TiHfRbN3 (Cmcm, orthorhombic)
functional: DFT-r2SCAN
mean Bader atomic volume of rubidium: 20.5 Å^3
mean Bader atomic volume of hafnium: 11.5 Å^3
mean Bader atomic volume of titanium: 8.2 Å^3
mean Bader atomic volume of nitrogen: 15.3 Å^3

RhVNb6 (I4/mmm, tetragonal)
functional: DFT-r2SCAN
bulk modulus K: 183 GPa

ZnPtZr2 (Amm2, orthorhombic)
functional: DFT-r2SCAN
Zr 4d partial density of states at the Fermi level per eV per Zr atom: 1.13
Pt 5d partial density of states at the Fermi level per eV per Pt atom: 0.26
Zn 3d partial density of states at the Fermi level per eV per Zn atom: 0.025

AgCu4Pd (Cmmm, orthorhombic)
functional: DFT-r2SCAN
unscreened Drude plasma frequency ħω_p: 7.05 eV
minimum unscreened plasma energy over polarizations: 6.77 eV
plasmonic quality factor −ε_1/ε_2 at 633 nm: 0.80
solar absorptivity of the opaque material: 27 %
luminous transmittance T_lum for a 10 nm thin film: 32 %
width of the photon-energy range with hyperbolic dispersion: 0.00 eV

C4H8CaO10P2 (P2/c, monoclinic)
functional: r2SCAN+rVV10
linear pressure coefficient of E_g: -37.5 meV/GPa
theoretical slope of E_g versus the natural logarithm of volume: 1.01 eV
theoretical direct-gap volume deformation potential a_V: 0.78 eV
K: 27.0 GPa

AuIBr3 (P1, triclinic)
functional: r2SCAN+rVV10
ΔE_f: -0.08 eV per atom

SnCe2Rb3S6 (C2/m, monoclinic)
functional: r2SCAN+rVV10
second-order elastic constant C46: 10.9 GPa

IrTiP (Pnma, orthorhombic)
functional: DFT-r2SCAN
DOS at the Fermi level: 0.20 per eV per atom

Ac2H4Te (R-3m)
functional: DFT-HSE06
theoretical bandgap energy: 3.10 eV

AlAuCa (Pnma, orthorhombic)
functional: DFT-r2SCAN
ΔE_f: -0.75 eV per atom

Ru4HfY3 (R-3m, rhombohedral)
functional: DFT-r2SCAN
interband ε_2 at 0.5 eV: 38
interband ε_2 at 0.75 eV: 16
interband ε_2 at 1 eV: 7.7
interband ε_2 at 1.25 eV: 10
interband ε_2 at 1.5 eV: 11
interband ε_2 at 2 eV: 15

HgCu2I5 (P1, triclinic)
functional: r2SCAN+U+rVV10
V/N: 34.1 Å^3/atom

Ge4TeSe3 (Pmn21)
functional: r2SCAN+rVV10
m_h* (∥ a): 0.11 m0
hole effective mass along b: 0.14 m0
m_h* (∥ c): 2.1 m0

NaTlS2O8 (C2/m, monoclinic)
functional: DFT-r2SCAN
V_zz at the Na nucleus: -1.04 ×10²¹ V/m²
EFG asymmetry parameter η at the Na site: 0.37
size of the Na NMR quadrupolar coupling C_Q: 2.60 MHz
highest-frequency Na NQR line: 1.33 MHz
V_zz at the Tl nucleus: 3.39 ×10²¹ V/m²
EFG asymmetry parameter η at the Tl site: 0.28

C10H8I4N2Pd (P21/c, monoclinic)
functional: r2SCAN+rVV10
V/N: 17.0 Å^3/atom

CoMnFeO4 (P4122)
functional: r2SCAN+U
shear modulus: 66.7 GPa
Young's modulus of elasticity: 177 GPa
Poisson ratio: 0.33
mass per unit volume: 5.13 g cm⁻³
K: 173 GPa
universal anisotropic index: 0.76